Simulation summary

| compound | space group | system | method | remark | cleavage energy E_cl [J m-2] |
|---|---|---|---|---|---|
| Bi₂Sb₄Te₉ | C2/m | 2D sheet, 1 layer | PET-OMat-S+D3(BJ) (machine-learned potential) | - | 0.4 |
| ε-GaSe | - | 2D sheet, 1 layer | PET-MAD-S 1.6+D3(BJ) (machine-learned potential) | - | 0.3 |
| CdI2-type PtSe₂ | - | 2D sheet, 2 layers | LDA | doubtful: it includes the strain energy of another functional's geometry | 0.5 |
| HfSn₄S₁₀ | C2/m | 2D sheet, 1 layer | LDA | doubtful: it includes the strain energy of another functional's geometry | 0.3 |
| HfPtS₂Te₂ | Pm | 2D sheet, 1 layer | PBE+D3(BJ) | - | 0.5 |
| 1T-HfS₂ | P-3m1 | 2D sheet, 2 layers | PET-MAD-S 1.6+D3(BJ) (machine-learned potential) | - | 0.4 |
| CuGaI4 | C2/m | sheet, 2 layers | PET-OMat-S+D3(BJ) (machine-learned potential) | - | 0.3 |
| 1T-SnSSe | - | 2D sheet, 4 layers | SevenNet-l3i5+D3(BJ) (machine-learned potential) | - | 0.3 |
| tetradymite-type Sb₂SeTe₂ | - | 2D sheet, 3 layers | PET-MAD-S 1.6+D3(BJ) (machine-learned potential) | - | 0.4 |
| α-SnO | P4/nmm | 2D sheet, 3 layers | LDA | - | 0.6 |
| MoSeTe | P-3m1 | sheet, 3 layers | PBE+D3(BJ) | - | 0.6 |
| BiSbSe₂Te | R3m | 2D sheet, 3 layers | PET-OMAD-S+D3(BJ) (machine-learned potential) | - | 0.7 |
| AgBiOCl₂ | Cmcm | 2D sheet, 2 layers | rev-vdW-DF2 | - | 0.8 |
| TaMoS2Se2 | Cm | sheet, 2 layers | PBE+D3(BJ) | - | 0.6 |
| HfZr₃Se₈ | P-3m1 | 2D sheet, 2 layers | PBE+D3(BJ) | - | 0.5 |
| In₂SeS | R3m | 2D sheet, 4 layers | PBE+D3(BJ) | - | 0.3 |